Computed values

r2SCAN + one-dimensional multiphonon theory with HSE06 coupling run on monoclinic HfO2 (P21/c), W on Hf's site next to interstitial H, net spin 0 μB at charge +3 and 1 μB at charge +2 (remark: the pair isn't bound at some charges; other routes probably dominate; such values missed their lab check badly, and real capture can be far faster) finished: direct multiphonon electron capture cross-section at 300 K, charge state +3 = 1.7e-20 cm²
r²SCAN run on amorphous oxide with a metal composition of In:Ga:Zn = 3:1:1, O atom (bonded to 3 In; 4.00 Å from the defect) at an O vacancy with one H 3.4 Å away (charge -1; as H on metal; the missing O was bonded to 2 In, 1 Ga and 1 Zn; the metals nearest to the vacant site are In at 1.9 Å, In at 1.9 Å, In at 2.5 Å, Zn at 2.5 Å and Ga at 3.3 Å) (remark: such values missed their lab check; a learned potential made the glass; metals trap two of the electrons, and in HSE06 such forms are almost never as stable as charge +1) finished: NQCC C_Q for ¹⁷O = -3.25 MHz, η (EFG) = 0.82
r2SCAN+rVV10 run on (100) surface of Si0.5Ge0.5 in the 2×1 reconstruction with one F at each end of every dimer, etch step (*Ge)(*Si)GeF2 + H(g) → (*Si)GeHF2 + *Ge• (H• breaking the Ge-Ge back bond; once the site has reacted with 1 F2), at a site with one Ge that starts bonded to F at 1.72, F at 1.78, Si at 2.40 and Ge at 2.43 Å, whose 2.43 Å bond breaks, 1.22 nm² cell (remark: this method missed its lab check on barriers; for an etchant aimed at that atom, though a free one may go elsewhere; no saddle was found; one random arrangement of the alloy; semilocal DFT tends to lower or remove radicals' barriers) finished: activation energy barrier with the start of the path taken as zero = 0.00 eV
rev-vdW-DF2 run on cluster of 5 Nb atoms on a MoSe2 monolayer, unreacted with the surface (remark: the same calculation in r2SCAN+rVV10 missed its lab check; the flat form isn't level) finished: heaped or upright minus flat-lying energy difference = -1.64 eV